Calculated properties

r2SCAN gives AgAu5Zn8 (I-4) a silver electric field gradient (Vzz) of 2.29 ×10²¹ V/m².